Computed values

With HSE06 on r2SCAN geometries, we obtain for the nearest metal to an H on metal at interstitial H (charge -1) in a-InGaZnO₄ (low density, 4.75 g/cc) (remark: such values missed their lab check, which had only other elements; a learned potential made the glass; some sites aren't minima in HSE06; some sites include a lasting rearrangement of the glass; most sites probably have a lower form) a mean magnitude of the ¹¹⁵In quadrupolar coupling constant C_Q over 10 sites where that atom is In of 335 MHz, a smallest ¹¹⁵In NMR quadrupolar coupling magnitude C_Q among 10 sites where the atom in question is indium of 77 MHz, a maximum magnitude of the ¹¹⁵In quadrupolar coupling constant C_Q over 10 In sites of 494 MHz, a ¹¹⁵In C_Q magnitude std. dev. (1σ, 10 In sites) of 151 MHz, a size of the quadrupole coupling C_Q of ¹¹⁵In (mean over the 6 sites where it's bonded to 4 O and 1 H) of 376 MHz and a size of the quadrupole coupling C_Q of ¹¹⁵In (mean over the 3 sites where it's bonded to 5 O and 1 H) of 214 MHz.
With r2SCAN ΔSCF on r2SCAN+rVV10 geometries, we obtain for a surface Si atom (bonded to 4 Ni and Si, and to N of the adsorbate; level with the adsorbate-free surface's top heavy atom) beside intact adsorbed SiH2(NMe2)2 on clean NiSi(010) slab (Miller indices referred to the Pnma cell with b shortest) (surface coverage 0.89 nm⁻²) (remark: its lab check passed, but had no case like this; the thin slab distorts; the surface is metastable, as it has a lower form) a BE(Si 2p3/2) relative to the Fermi edge with single-line experimental calibration of 100.15 eV, a Si 2p3/2 binding energy shift relative to the substrate peak of 0.59 eV, an initial-state contribution to the substrate-referenced silicon 2p3/2 binding-energy shift of 0.54 eV and a Si 2p3/2 final-state shift vs. the substrate line of 0.05 eV.
With B2GP-PLYP-D3(BJ)//ωB97X-D3(BJ), we obtain for gaseous CF2I (name: difluoroiodomethyl radical) (remark: not checked against measurements) a vertical ionization energy of 9.18 eV, an EA_v of 0.88 eV, an electron affinity (adiabatic) of 2.37 eV and a VDE of the anion of 3.27 eV.
With HSE06 on r2SCAN+rVV10 geometries, we obtain for Al-substituted rutile TiO₂ (16-f.u. supercell, 2 Al_Ti, 1 oxygen vacancy) (most energetically favorable configuration examined, (100) film with +1% biaxial misfit strain, symmetry P1) (remark: not checked against measurements; the rutile cell can't hold a distortion that may lower it) a calculated VBM–CBM gap of 3.55 eV.
With r²SCAN, we obtain for a C-on-N substitution (CN) in wurtzite AlN (spin state with total moment 0 μB for defect charge +5 and 1 μB for defect charge +4, metastable form of the defect at charge +4) (remark: it has rearranged away from the named sites; an unsure charge correction; one charge would lose its carrier to a band; such energies were too low in their lab check) a vertical emission energy for radiative capture of an electron by the defect in charge state +5 of 4.09 eV and a vertical photoionization energy for hole emission from charge state +5 of 0.82 eV.
Calculations on the Al-rich antiphase boundary on (1 1 1) with displacement vector 1/2[1 0 0] in fluorite AuAl2 with RPBE (remark: not checked against measurements) yield a specific energy of the antiphase boundary, referenced to an elemental aluminum reservoir of 0.718 J/m².
Calculations on the P-4m2 phase of Si₃Ge with arsenic substituted for 3.12% of its germanium atoms (3.8×10²⁰ dopants per cm³) (neutral dopants arranged periodically in an ordered alloy, fixed undoped r2SCAN cell, without spin-orbit interaction) with r²SCAN (remark: the same calculation in HSE06 missed its lab check) yield a m*_e,opt of the undoped host in the RBA at matched carrier density of 0.432 m₀ and a ħω_p (unscreened, undoped host in the RBA, equal electron density) of 1.10 eV.
With PBEsol (partly with r2SCAN force constants) + T-matrix, we obtain for Mn on C's site in 4H-SiC (4H polytype, quasi-cubic (k) C site, charge +2, 3 unpaired electrons, Mn relaxed off the site, like an interstitial beside a vacancy) (remark: not checked against measurements; the defect's scattering is probably a little low; a weak resonance can come from the cell's size; leaves out scattering by the defect's spin or reorientation; from a small supercell, whose images affect the defect strongly) a resonance frequency for phonon scattering of 3.5 THz.
Calculations on Y–Ge co-doped polar o-phase ZrO₂ (Pca2_1) with Y on 6.25% and Ge on 3.12% of cation sites, compensated by vacancies on 1.56% of O sites (fully relaxed (zero stress), one Zr₂₉Y₂GeO₆₃ SQS realization, single ferroelectric domain, Voigt axes 1 ∥ long lattice vector and 3 ∥ P counted from fluorite) with HSE06 (remark: not checked against measurements) yield a piezoelectric stress constant e31 of -1.15 C/m², a piezoelectric stress constant e32 of -1.34 C/m², a piezoelectric stress constant e15 of -0.05 C/m² and a piezoelectric stress constant e24 of 0.70 C/m².
With LAK on r2SCAN geometries, we obtain for a Ga atom (bonded to 4 O at 1.83 to 1.90 Å) (the lower in coupling of 2 such) in a-In–Ga–Zn–O with cation ratio In:Ga:Zn = 1:1:2 (defect-free, melt-quenched sample 5) (remark: such values missed their lab check; a learned potential made the glass) a ⁷¹Ga quadrupolar coupling constant C_Q of -13.5 MHz.
With PBE0-D3(BJ)//ωB97X-D3(BJ), we obtain for the gas-phase dissociative ionization e⁻ + SiCl(OMe)3 → SiCl(OMe)2⁺ + OCH3 + 2 e⁻ (remark: not checked against measurements) a minimum energy thermochemically required for the reaction at 0 K of 11.70 eV.
Calculations on pseudomorphic Nb/Pd(111) (3-monolayer film) with r2SCAN+rVV10 (remark: the slab's magnetism may be an artefact) yield a work function of 5.16 eV, a minimum interatomic distance between the first monolayer and substrate Pd of 2.75 angstrom, a Bader charge q per atom, first atomic layer of 0.38 e, a magnitude of the topmost atomic layer's Hirshfeld magnetic moment per atom (spin only) of 0.00 μ_B and an E_d − E_F of the surface layer of 0.83 eV.
With harmonic transition-state theory on optB88-vdW//rev-vdW-DF2, we obtain for the decomposition of surface-bound Mo(PF)F₂ to surface-bound Mo(PF)F and fluorine adatom on Mo(110) (remark: the same calculation in rev-vdW-DF2 missed its lab check on barriers) a log10 k_fwd (s⁻¹) at 200 °C of 10.2, a log10 k_fwd (s⁻¹) at 300 °C of 10.5, a log10 k_fwd (s⁻¹) at 400 °C of 10.7 and a log10 of the backward rate constant in site⁻¹ s⁻¹ at 300 °C and unit coverages of 8.3.
With transition-state theory on rev-vdW-DF2//r2SCAN+rVV10, we obtain for the reaction N-H* + SiH3(NMe2) → N-SiH3* + HNMe2 (first ligand exchange) on β-Si3N4(0001) with 6.0 NH2 and 6.0 NH per nm² (1.50 nm² cell) (remark: r2SCAN+rVV10 missed its lab check on barriers) a log10 of the reaction rate per free site (s⁻¹) from the gas phase at 1 Torr and 100 °C of -9.3, a log10 of the reaction rate per free site (s⁻¹) from the gas phase at 1 Torr and 200 °C of -7.3, a log10 of the reaction rate per free site (s⁻¹) from the gas phase at 1 Torr and 300 °C of -5.9, a log10 of the reaction rate per free site (s⁻¹) from the gas phase at 1 Torr and 400 °C of -5.0, a lg(k/s⁻¹) for passage over the barrier from the adsorbed state at 100 °C of -1.6 and a lg(k/s⁻¹) for passage over the barrier from the adsorbed state at 200 °C of 1.2.
With scalar-relativistic r2SCAN, we obtain for an isolated neutral As–Sn atom pair (lowest state found, positive when the dipole vector (− to +) points toward Sn) an electric dipole moment at an internuclear distance of 0.7 Å of -0.67 D, an electric dipole moment at an internuclear distance of 0.8 Å of -0.73 D, an electric dipole moment at an internuclear distance of 0.9 Å of -0.40 D, an electric dipole moment at an internuclear distance of 1 Å of -0.15 D, an electric dipole moment at an internuclear distance of 1.1 Å of 0.03 D and an electric dipole moment at an internuclear distance of 1.2 Å of 0.19 D.
With transition-state theory on r2SCAN+rVV10, we obtain for tricarbonyl(1,3-cyclohexadiene)ruthenium adsorbed on a full inhibitor layer of pyridine (bound by pyridine → C5H4N* + ½ H2; 4.5 per nm²) on clean TiN(100) (1.78 nm² surface unit cell, gas-phase pressure of 10 Pa) (remark: not checked against measurements; its electronic state is in doubt; with estimated vibrations) a log₁₀ of the equilibrium fractional surface coverage of the undissociated molecule at 250 °C, reactions excluded of -9.8.
Calculations on H interstitial in amorphous Ga-Zn-O (Ga:Zn = 2:1) (site average) with HSE06 (relaxed in HSE06) (remark: a learned potential made the glass; probably too shallow; leaves out levels buried in the valence band, so may be too shallow) yield a filled Kohn-Sham level of H relative to the conduction band minimum, charge -1 of -2.71 eV.
Calculations on the reaction Si-O + HBr → Si-Br + H-O of one molecule with one Si-O bond in a-SiO₂ (single reaction site picked for a low TS: breaking bond 1.63 Å, first shell of attacked Si 4 O, first shell of leaving O 2 Si, angle at leaving atom 122°) with rev-vdW-DF2 on r2SCAN+rVV10 geometries (remark: not checked against measurements; a learned potential made the glass) yield an energy of the pre-reaction complex relative to the gas-phase molecule and the bare glass of -0.50 eV.
Calculations on a vacancy of Se beside a vacancy of Se in free-standing monolayer PdSe2 (pentagonal) with rev-vdW-DF2 yield a favoured charge state q for E_F in the middle of the gap of 0.00 e.
With PBE0-D3(BJ), we obtain for the gas-phase reaction CH2CCHC(CH2)OH → CH2CCCCH2 + H2O an imaginary-mode wavenumber at the first-order saddle point, sign dropped of 584 cm-1, a carbon-hydrogen distance in the activated complex (bond being broken) of 1.755 angstrom, a carbon-oxygen distance in the activated complex (bond being broken) of 1.594 angstrom and a TS O···H distance (bond formation) of 1.05 angstrom.
Calculations on the decomposition of surface-bound BHCl to surface-bound BH and chlorine adatom on W(110) with optB88-vdW//rev-vdW-DF2 (remark: not checked against measurements) yield an energy change of the surface reaction, each species adsorbed on its own of -0.80 eV.
With LAK on r2SCAN geometries, we obtain for an O atom (bonded to 3 In and 1 Ga; 2.68 Å from the defect) at interstitial H (charge +1; as a hydroxyl; nearest metals Ga at 2.3 Å, Ga at 2.3 Å, Ga at 2.5 Å, Ga at 2.9 Å and In at 3.2 Å) in In-Ga-O in the amorphous phase (In:Ga at. ratio 1:1) (remark: such values missed their lab check; a learned potential made the glass) a NQCC C_Q for ¹⁷O of -2.65 MHz.
Calculations on gaseous SiF3(OPh) (name: trifluoro(phenoxy)silane) with B2GP-PLYP-D3(BJ)//ωB97X-D3(BJ) (remark: not checked against measurements; the ion is at best metastable) yield an electron affinity (adiabatic) of -0.38 eV and a VDE of the anion of 2.29 eV.
Calculations on gaseous InHBr2 (name: dibromohydridoindium) with ωB97X-D3(BJ) yield a harmonic vibrational frequency of mode 1 of 6 (ascending order) of 71 cm-1, a harmonic vibrational frequency of mode 2 of 6 (ascending order) of 262 cm-1, a harmonic vibrational frequency of mode 3 of 6 (ascending order) of 284 cm-1, a harmonic vibrational frequency of mode 4 of 6 (ascending order) of 381 cm-1, a harmonic vibrational frequency of mode 5 of 6 (ascending order) of 477 cm-1 and a harmonic vibrational frequency of mode 6 of 6 (ascending order) of 1941 cm-1.